Fe6O5F7 (space group C2) by HSE06 -> maximum absolute local magnetic moment on Fe (atomic-sphere integration) 3.94 Bohr magnetons, maximum absolute local magnetic moment on O (atomic-sphere integration) 0.29 Bohr magnetons
HgIn2F2 (space group I4/mmm, No. 139) by r²SCAN -> ρ × λ (worst axis) 114 ×10⁻¹⁶ Ω m²
MnCu5Sn2 (space group P4/mmm, No. 123) by r²SCAN -> CIE 1976 lightness 82, CIELAB a* (+ red, − green) -1, colour coordinate b* 4, CIE 1976 a,b chroma 4
Ni5InSe8 (space group F-43m, No. 216) by HSE06 -> calculated single-spin-channel band gap 1.57 eV
CaY2Al9 (space group R-3m, No. 166) by r²SCAN -> orbital-resolved DOS at EF for Ca 3d (eV⁻¹ per Ca atom) 0.25, orbital-resolved DOS at EF for Y 4d (eV⁻¹ per Y atom) 0.56, orbital-resolved DOS at EF for Al 3p (eV⁻¹ per Al atom) 0.22
anti-Ruddlesden-Popper Ca4P2O by r²SCAN -> average Bader charge of Ca 1.44 e, average Bader charge of P -2.12 e, average Bader charge of O -1.52 e
Ag8GeS6 (space group Pna21, No. 33) by r²SCAN -> electron m* (∥ a) 0.20 mₑ, c-axis electron effective mass 0.22 mₑ, electron effective mass me* along the b direction 0.24 mₑ
VMo2Ir3 (space group Pmmm, No. 47) by r²SCAN -> ρ × λ (worst axis) 7.76 ×10⁻¹⁶ Ω m²
Sc6RuGa2 (space group P-62m, No. 189) by r²SCAN -> orbital-resolved DOS at EF for Sc 3d (eV⁻¹ per Sc atom) 0.75, orbital-resolved DOS at EF for Ru 4d (eV⁻¹ per Ru atom) 0.22, orbital-resolved DOS at EF for Ga 4s (eV⁻¹ per Ga atom) 0.014, orbital-resolved DOS at EF for Ga 4p (eV⁻¹ per Ga atom) 0.35
Mg16ZrAl12 (space group R3m) by r²SCAN -> ρ × λ (worst axis) 26.8 ×10⁻¹⁶ Ω m²
Ag5Sb (space group C2/m, No. 12), 121Sb Mössbauer effect by r²SCAN -> antimony isomer shift referenced to InSb -1.65 mm/s, signed quadrupole coupling constant (QCC) of Sb 1.65 mm/s, EFG Vzz (Sb) -3.77 ×10²¹ V/m², asymmetry parameter η of the Sb EFG tensor 0.06
Ba2In3Ge (space group Pmm2, No. 25) by r²SCAN -> imaginary part of the interband dielectric function at 3 eV 12, imaginary part of the interband dielectric function at 5 eV 6.4
Ti2NbCo (space group P4/mmm, No. 123) by r²SCAN -> calculated band-gap energy 0.00 eV
Ti2Ir2GaAl (space group P-6m2, No. 187) by r²SCAN -> electron occupation of the 3d subshell per titanium atom 2.8, DOS-weighted average of E − EF over occupied Ti 3d states -2.13 eV, electron occupation of the 5d subshell per iridium atom 8.1, DOS-weighted average of E − EF over occupied Ir 5d states -3.15 eV, electron occupation of the 4s subshell per gallium atom 1.2, DOS-weighted average of E − EF over occupied Ga 4s states -7.75 eV
LiLa2VO6 (space group P-1, No. 2) by r²SCAN -> elastic constant C45 7.1 GPa, elastic constant C46 -2.9 GPa, elastic constant C56 2.0 GPa
MgZr6Sn (space group P-6m2) by r²SCAN -> volume per atom 22.4 Å³/atom